DFT results

Formula; Space group; Case; Method; Remark; Result
Zn2SiO4; I-42d; Pt substituting for Zn, 1 in 8; DFT (r2SCAN); -; M_tot per cell 2 μ_B
BPSe4; I-4; neutral H interstitial, 30-atom cell; DFT (r2SCAN); -; "M_tot per cell 1 μ_B; largest on-site spin moment 0.207 μ_B"
ordered HfS0.25Se1.75; No. 6; Ta_{Hf} (site 3 of 4), substitution level 1/8; r2SCAN+D3(BJ); doubtful; "M_tot per cell 1 μ_B; largest on-site spin moment 0.445 μ_B"
K2SO3; P-3m1; Ba substituting for K (site 3 of 3), 1 in 12; MGGAC; -; "M_tot per cell 1.002 μ_B; largest on-site spin moment 0.101 μ_B"
YMn2Si2; No. 139; Ga_{Si}, 5.56% Ga-doped; DFT (PBEsol); doubtful: differences from other cells or methods may come from unequal k-meshes, smearings or other settings; "M_tot per cell 31.35 μ_B; largest on-site spin moment 1.921 μ_B"
Cs2PbCl2At2; I4/mmm; neutral H interstitial, 35-atom cell; DFT (r2SCAN); -; M_tot per cell 1 μ_B
BSiPN4; No. 146; neutral V_{N} (3-fold site), 56-atom simulation cell; HLE17; -; "M_tot per cell 1.012 μ_B; largest on-site spin moment 0.244 μ_B"
Cu2Ti3O8; No. 12; Sb_{Ti} (site 1 of 2), substitution level 1/6; r2SCAN+D3(BJ)-ATM; not the ground state; "M_tot per cell 3 μ_B; largest on-site spin moment 0.569 μ_B"
beta-CuCNS; No. 186; Ti_{Cu}, substitution level 1/8; DFT (PBEsol); -; "M_tot per cell 3.002 μ_B; largest on-site spin moment 1.573 μ_B"
ordered Mg0.1Cd0.1Zn0.8Te; No. 1; neutral V_{Zn} (site 2 of 8), 40-atom simulation cell; DFT (r2SCAN); doubtful: the moment doesn't fit the electron count, so bands are partly filled on this k-mesh; "M_tot per cell 1.344 μ_B; largest on-site spin moment 0.159 μ_B"
beta-silicon nitride; -; Rh_{Si}, substitution level 1/18; MS-B86bl; -; "M_tot per cell 0.999 μ_B; largest on-site spin moment 0.513 μ_B"
Cs4Re6Se13; No. 15; Os_{Re} (site 2 of 3), substitution level 1/12; DFT (r2SCAN); -; "M_tot per cell 1 μ_B; largest on-site spin moment 0.286 μ_B"
CsAu3S2; No. 164; Cl_{S}, substitution level 1/12; r2SCAN+D3(BJ)-ATM; -; "M_tot per cell 1 μ_B; largest on-site spin moment 0.165 μ_B"
Ba2CaS3; No. 164; P_{S} (next to 3 Ba and 3 Ca), substitution level 1/12; DFT (PBEsol); -; "M_tot per cell 1 μ_B; largest on-site spin moment 0.484 μ_B"
AgCu2VSe4; No. 111; neutral Ag_{V}, 32-atom simulation cell; PBEsol+U; doubtful: the moment doesn't fit the electron count, so bands are partly filled on this k-mesh; "M_tot per cell 2.297 μ_B; largest on-site spin moment 0.423 μ_B"
ordered Ga0.375Al0.625P0.625As0.375; No. 8; Si_{Al} (site 2 of 5), 10% Si-doped; DFT-LDA; doubtful; "M_tot per cell 0.134 μ_B; largest on-site spin moment 0.012 μ_B"
Pt3SnSeS7; No. 1; N_{S} (site 2 of 7), substitution level 1/28; r2SCAN+D3(BJ)-ATM; -; "M_tot per cell 1 μ_B; largest on-site spin moment 0.720 μ_B"
Ti3Ni4As4; I-42m; Sn substituting for As (site 2 of 2), 1 in 12; r2SCAN+rVV10; -; "M_tot per cell 1 μ_B; largest on-site spin moment 0.195 μ_B"
thenardite-type cadmium orthosilicate; -; neutral Cd_{Si}, 28-atom simulation cell; r2SCAN+D4; -; "M_tot per cell 2 μ_B; largest on-site spin moment 0.323 μ_B"
MgCd5Te6; P-4m2; As substituting for Te (site 1 of 3), 1 in 12; DFT (r2SCAN); doubtful; "M_tot per cell 0.408 μ_B; largest on-site spin moment 0.133 μ_B"
Li2CrCl4; No. 15; neutral O_{i}, 28-atom simulation cell; DFT (r2SCAN); not the ground state; "M_tot per cell 14 μ_B; largest on-site spin moment 3.581 μ_B"
stannite Cu2HgSnSe4; I-42m; Fe substituting for Sn, 1 in 4; r2SCAN+rVV10; -; "M_tot per cell 4 μ_B; largest on-site spin moment 3.563 μ_B"
Ba2ZrGeO6; No. 225; neutral Cu_{i}, 40-atom simulation cell; hybrid DFT (HSE06); doubtful; "M_tot per cell 0.000 μ_B; largest on-site spin moment 0.000 μ_B"
černýite (CCdTS); -; Na_{Sn}, substitution level 1/4; hybrid DFT (HSE06); doubtful; M_tot per cell 1 μ_B
NiWO4 (nickel(II) tungstate); No. 12; Sb_{Ni} (site 2 of 2), substitution level 1/4; LDA+U; -; "M_tot per cell 5 μ_B; largest on-site spin moment 1.616 μ_B"
montroydite (HgO); Pnma; Fe substituting for Hg, 1 in 16; rVV10; doubtful: the moment doesn't fit the electron count, so bands are partly filled on this k-mesh; "M_tot per cell 4.857 μ_B; largest on-site spin moment 3.535 μ_B"
In5Ga2As7; No. 160; neutral V_{Ga} (site 2 of 2), 42-atom simulation cell; DFT (PBEsol); doubtful: it relaxed to a cell whose proportions differ from the given one's by over 8%; "M_tot per cell 1.232 μ_B; largest on-site spin moment 0.153 μ_B"
Ni7Ge; No. 225; Al_{Ge}, substitution level 1/4; DFT (PBEsol); doubtful: two programs disagree under PBEsol; M_tot per cell 9.786 μ_B
delafossite ScCuO2; No. 166; Te_{Sc}, substitution level 1/7; DFT (r2SCAN); -; "M_tot per cell 1 μ_B; largest on-site spin moment 0.209 μ_B"
CuInSiO4; No. 74; Bi_{Si}, substitution level 1/6; SCAN+rVV10; -; "M_tot per cell 0.999 μ_B; largest on-site spin moment 0.394 μ_B"
Mg2GeO4; Imma; Nb substituting for Ge, 1 in 4; BLYP; -; "M_tot per cell 0.924 μ_B; largest on-site spin moment 0.725 μ_B"
FrYPo2; No. 194; neutral H_{i}, 32-atom simulation cell; DFT (PBEsol); doubtful: the moment doesn't fit the electron count, so bands are partly filled on this k-mesh; "M_tot per cell 0.556 μ_B; largest on-site spin moment 0.126 μ_B"